- Ta3NbO10 (Amm2), -0.8% biaxial strain in the (001) plane: SevenNet-l3i5 (machine-learned potential) volume 17.7 Å³ per atom